Computed values

NbAu6Ga in P4/mmm by BEEF-vdW -> average volume per atom 18.5 Å3/atom
Li7TaO6 in R3 by PET-MAD-S 1.6+D3(BJ) (machine-learned potential) -> average volume per atom 9.0 Å3/atom